Computed values

rutile tin(IV) oxide, Sb_Sn–Ga_Sn complex, charge +1, spin 1/2, about Cs symmetry, nucleus: O with 1 Ga at 1.99 Å and 2 Sn at 2.07 Å, 2.8 Å from the atom with the most spin, mean of 2 alike by hybrid DFT (HSE06) => ¹⁷O Fermi contact term -3.38 MHz, ¹⁷O anisotropic hfi parameter (A∥ − a)/2 -4.72 MHz, ¹⁷O quadrupolar coupling constant CQ 6.62 MHz, quadrupolar asymmetry parameter ηQ 0.09, spin density integrated over the atom's Voronoi cell 0.025 electrons, spin-up minus spin-down s occupation in the atom's PAW sphere 0.001 electrons
monoclinic zirconium(IV) oxide, N_O–Al_Zr complex, charge -1, spin 1/2, on the O site with 3 Zr at a mean 2.09 Å, about C1 symmetry, nucleus: O with 3 Zr at 2.04 to 2.17 Å, 2.98 Å from the atom with the most spin by hybrid DFT (HSE06) (remark: this charge is never the stable one) => ¹⁷O Fermi contact term -4.95 MHz, ¹⁷O anisotropic hfi parameter (A∥ − a)/2 -3.50 MHz, ¹⁷O quadrupolar coupling constant CQ -0.59 MHz, quadrupolar asymmetry parameter ηQ 0.53, spin density integrated over the atom's Voronoi cell 0.021 electrons, spin-up minus spin-down s occupation in the atom's PAW sphere 0.001 electrons
bixbyite yttrium sesquioxide, Vac_O–Ge_Y complex, charge 0, spin 1/2, on the Y site with 6 O at a mean 2.28 Å, about C1 symmetry, nucleus: O with 3 Y at 2.14 to 2.23 Å, 3.0 Å from the atom with the most spin by PBEsol on HSE06 geometries (remark: this charge is never the stable one) => ¹⁷O Fermi contact term -24.6 MHz, ¹⁷O anisotropic hfi parameter (A∥ − a)/2 -5.34 MHz, ¹⁷O quadrupolar coupling constant CQ -1.66 MHz, spin density integrated over the atom's Voronoi cell 0.049 electrons
zircon (ZrSiO4), La_Zr–La_Zr complex, charge -1, spin 1/2, about Cs symmetry, nucleus: O with 1 Si at 1.60 Å, 1 Zr at 2.14 Å and 1 La at 2.53 Å, 2.44 Å from the atom with the most spin by PBEsol on HSE06 geometries => ¹⁷O Fermi contact term -5.34 MHz, ¹⁷O anisotropic hfi parameter (A∥ − a)/2 -23.2 MHz, ¹⁷O quadrupolar coupling constant CQ 3.16 MHz, spin density integrated over the atom's Voronoi cell 0.145 electrons
α-Al2O3 [R-3c], C on O's site next to Hf on Al's site, charge 0, spin 1/2, about C1 symmetry, nucleus: O with 3 Al at 1.84 to 1.99 Å and 1 Hf at 2.06 Å, 4.05 Å from the atom with the most spin by PBEsol on HSE06 geometries => ¹⁷O Fermi contact term -15.8 MHz, ¹⁷O anisotropic hfi parameter (A∥ − a)/2 -5.50 MHz, ¹⁷O quadrupolar coupling constant CQ 2.09 MHz, spin density integrated over the atom's Voronoi cell 0.032 electrons
alpha-quartz germanium(IV) oxide [P3_121], N_O–Hf_Ge complex, charge +1, spin 1, about C1 symmetry, nucleus: O with 1 Ge at 1.73 Å and 1 Hf at 1.92 Å, 2.82 Å from the atom with the most spin by DD-PBE0 on HSE06 geometries => ¹⁷O Fermi contact term -4.63 MHz, ¹⁷O anisotropic hfi parameter (A∥ − a)/2 -1.91 MHz, ¹⁷O quadrupolar coupling constant CQ -4.92 MHz, spin density integrated over the atom's Voronoi cell 0.021 electrons
monoclinic hafnium(IV) oxide [P2_1/c], Y_Hf–W_Hf complex, charge 0, spin 1/2, about C1 symmetry, nucleus: O with 1 W at 1.96 Å, 1 Hf at 2.04 Å and 1 Y at 2.19 Å, 1.96 Å from the atom with the most spin by PBEsol on HSE06 geometries => ¹⁷O Fermi contact term 2.08 MHz, ¹⁷O anisotropic hfi parameter (A∥ − a)/2 -3.82 MHz, ¹⁷O quadrupolar coupling constant CQ -2.71 MHz, spin density integrated over the atom's Voronoi cell 0.030 electrons
rutile titanium(IV) oxide, Rh_Ti defect, charge +2, spin 3/2, about C2 symmetry, nucleus: O with 3 Ti at 1.93 to 1.99 Å, 4.5 Å from the atom with the most spin, mean of 4 alike by PBEsol on HSE06 geometries (remark: the ground state is unsure) => ¹⁷O Fermi contact term -0.33 MHz, ¹⁷O anisotropic hfi parameter (A∥ − a)/2 -0.85 MHz, spin density integrated over the atom's Voronoi cell 0.015 electrons
β-gallium sesquioxide, O_i–Ti_Ga complex, charge 0, spin 1/2, on the Ga site with 6 O at a mean 2.00 Å, about C1 symmetry, nucleus: O with 3 Ga at 1.84 to 1.93 Å, 2.24 Å from the atom with the most spin by PBEsol on HSE06 geometries (remark: this charge is never the stable one) => ¹⁷O Fermi contact term -27.2 MHz, ¹⁷O anisotropic hfi parameter (A∥ − a)/2 -20.2 MHz, ¹⁷O quadrupolar coupling constant CQ 4.50 MHz, spin density integrated over the atom's Voronoi cell 0.120 electrons
zinc monoxide, N_O–Cu_Zn complex, charge -1, spin 1/2, about C3v symmetry, nucleus: O with 4 Zn at 1.95 to 2.01 Å, 3.8 Å from the atom with the most spin, mean of 6 alike by DD-PBE0 on HSE06 geometries => ¹⁷O Fermi contact term 1.01 MHz, ¹⁷O anisotropic hfi parameter (A∥ − a)/2 -0.14 MHz, ¹⁷O quadrupolar coupling constant CQ 0.50 MHz, spin density integrated over the atom's Voronoi cell -0.001 electrons
alpha-quartz silicon(IV) oxide [P3_221], Ir_Si defect, charge -2, spin 1/2, about C1 symmetry, nucleus: O with 2 Si at 1.59 to 1.64 Å, 4.35 Å from the atom with the most spin by DD-PBE0 on HSE06 geometries => ¹⁷O Fermi contact term -1.78 MHz, ¹⁷O anisotropic hfi parameter (A∥ − a)/2 -0.38 MHz, ¹⁷O quadrupolar coupling constant CQ -5.18 MHz, spin density integrated over the atom's Voronoi cell 0.002 electrons
ordered Hf0.5Zr0.5O2 [Pc], Cr_Hf defect, polar orthorhombic phase, Hf and Zr in alternate (001) planes, charge -2, spin 2, about C1 symmetry, nucleus: O with 1 Hf at 2.04 Å and 2 Zr at 2.04 to 2.14 Å, 2.66 Å from the atom with the most spin by r2SCAN on HSE06 geometries (remark: in a test radical the isotropic part was over 25% off the all-electron value) => ¹⁷O Fermi contact term -6.49 MHz, ¹⁷O anisotropic hfi parameter (A∥ − a)/2 -0.80 MHz
indium gallium zinc oxide [P2/m], N_O–N_O complex, Ga and Zn ordered in rows, charge +1, spin 1/2, on the O site with 2 Ga and 2 Zn at a mean 1.99 Å and the O site with 2 Ga and 2 Zn at a mean 1.99 Å, about C2h symmetry, nucleus: O with 1 Zn at 2.01 Å and 3 In at 2.17 to 2.20 Å, 3.44 Å from the atom with the most spin, mean of 4 alike by PBEsol on HSE06 geometries => ¹⁷O Fermi contact term -2.68 MHz, ¹⁷O anisotropic hfi parameter (A∥ − a)/2 -1.02 MHz, ¹⁷O quadrupolar coupling constant CQ -1.13 MHz, spin density integrated over the atom's Voronoi cell 0.006 electrons
hafnon (hafnium(IV) silicate), P_Si–N_O complex, charge -1, spin 1/2, about C1 symmetry, nucleus: O with 1 Si at 1.61 Å and 2 Hf at 2.18 to 2.19 Å, 2.19 Å from the atom with the most spin, the lower in isotropic coupling's size of 2 such by r2SCAN on HSE06 geometries (remark: this charge is never the stable one; in a test radical the isotropic part was over 25% off the all-electron value) => ¹⁷O Fermi contact term 2.57 MHz, ¹⁷O anisotropic hfi parameter (A∥ − a)/2 -1.04 MHz